DFT results

r2SCAN+rVV10 gives Li3NpPu2Te6 in C2/m, no. 12 a spontaneous magnetization of 0.46 T.
r2SCAN predicts that NiPt2Cu4 in P1, no. 1 has a spontaneous magnetization of 0.082 T and a spin polarization of the density of states at the Fermi level of -43 %.
r2SCAN predicts that Y5Ga2Al in I4/mcm, no. 140 has a spontaneous magnetization of 0.047 T and a spin polarization of the density of states at the Fermi level of 5 %.
r2SCAN+rVV10 gives Y6IrSb2 in P-62m, no. 189 a spontaneous magnetization of 0.16 T and a spin polarization of the density of states at the Fermi level of 18 %.
r2SCAN predicts that ZrNi15Zn4 in P4/mmm, no. 123 has a spontaneous magnetization of 0.30 T and a spin polarization of the density of states at the Fermi level of -64 %.
r2SCAN+U gives Na2ScCrF8 in Cmmm, no. 65 a spontaneous magnetization of 0.22 T.
r2SCAN gives K6PtF12 in R-3, no. 148 a spontaneous magnetization of 0.065 T and a spin polarization of the density of states at the Fermi level of -100 %.
r2SCAN+U gives Na2MnTiF8 in Cmmm a spontaneous magnetization of 0.36 T.
r2SCAN predicts that Sc2ZrFe9 in R-3m, no. 166 has a spontaneous magnetization of 1.25 T and a spin polarization of the density of states at the Fermi level of -35 %.
r2SCAN gives ScNi2Si3 in I4/mmm, no. 139 a spontaneous magnetization of 0.049 T and a spin polarization of the density of states at the Fermi level of -4 %.
r2SCAN+U predicts that Zr2MoO6 in P-1, no. 2 has a spontaneous magnetization of 0.23 T.
r2SCAN gives Y3S2 in R-3m, no. 166 a spontaneous magnetization of 0.11 T and a spin polarization of the density of states at the Fermi level of -10 %.